DFT results

- ScBr3 adsorbed on Al/Sc-terminated Al3Sc(111) precovered with 10.3 H per nm², 1.16 nm² cell: rev-vdW-DF2 minimum adsorbate–surface Sc–Al distance 2.91 Å, minimum adsorbate–surface Br–Sc distance 2.84 Å, adsorbate Sc–Br bond length 2.58 Å